DFT results

At the r2SCAN level, Ni₂Pd₃ (space group P4/nmm, #129) shows a mean screening shift of Ni 2p3/2 of -0.91 eV.